Simulation summary

We ran ωB97M-V/SMD//B3LYP-D4 on the reaction in which OH⁻ cleaves the Nb–N bond of NbO(OH)₂-NHNbO(OH)₂, a model fragment of an oxidised niobium nitride surface, in an aqueous medium (extra explicit H2O: 3, etchant: 1 mol/L, reaction type: hydrolysis) (remark: this method missed its lab check; includes the metal's uptake of water; the metal may hold too few waters; forms with a further bridge, which can be much lower, were left out) and found that its Gibbs energy of the transition state relative to the separated reactants (Nb-N breaks, 25 °C) is -97.2 kJ/mol and its Gibbs energy of the product complex relative to the separated reactants (25 °C) is -165.1 kJ/mol.